Calculated properties

crystal  space group  case  theory  remark  result
RbNaS  P4/nmm  -  DFT-PBEsol  -  theoretical smallest direct gap 2.430 eV
ordered ScAgTiSe₂.₅S₁.₅  Cm  -  PET-OMAD-S (machine-learned potential)  -  shear modulus (Hill average) 18.89 GPa; Young's modulus (Hill average) 51.94 GPa; highest zone-centre vibration of the computed cell 346.0 cm⁻¹; energy of mixing from ScAgTiS4 and ScAgTiSe4 in the Imma structure 8.407 meV/atom; Poisson's ratio (Hill average) 0.375; longitudinal speed of sound in a polycrystal 4.391 km/s
CoPdSi  P4/nmm  (100) facet, 14.0 Å thick film  DFT-r2SCAN  -  theoretical band gap 0.00 eV
Ca₄BiTe₂Br  I4/mmm  (100) facet, 12.5 Å thick film  GAM  -  theoretical smallest direct gap 1.222 eV
Ga4S3Te3  Cm  sheet, 1 layer  r²SCAN+D3(BJ)  -  formation energy -0.42 eV/atom
ordered Mg₂Sn₁.₅Ge₁.₅O₈  P3m1  neutral O vacancy (V_O) (next to 2 Ge and 1 Mg), calculated in a cell of 26 atoms  DFT-HSE06  -  theoretical widest gap near the Fermi level 2.761 eV; theoretical gap between filled and empty levels 2.761 eV
Ca₂NbPt₃Ge₄  C222  Al-for-Ge substitution (Al_Ge) (site 3 of 3), substitution level 1/12  HISS  -  density of states within about 0.4 eV of the Fermi level 0.353 states/eV per atom
Al₂BP₂As  P3m1  (112̄0) facet, 9.2 Å thick film  PET-MAD-S 1.6 (machine-learned potential)  -  surface energy 0.90 J/m2
Mg₄Bi₃  I4̄3d  neutral C at an interstitial site (Cᵢ), 28-atom supercell, Bi-rich conditions  DFT-HSE06  doubtful: it includes the strain energy of another functional's geometry  formation energy 2.36 eV
Ti₂Al₃  P4/m  (110) facet, 4.4 Å thick film  DFT-r2SCAN  -  density of states within about 0.2 eV of the Fermi level 1.237 states/eV per atom
CaRu4Ge6  I-42m  (100) surface, 9.7 Å film  DFT-PBEsol  -  mean distance to the nearest neighbour 2.486 Å; distance between the film's outermost nuclei 9.052 Å; shortest distance between two atoms 2.372 Å
SrAg₅  F4̄3m  Zr-for-Sr substitution (Zr_Sr), substitution level 1/4  DFT-HSE06  doubtful: it includes the strain energy of another functional's geometry  substitution energy 1.64 eV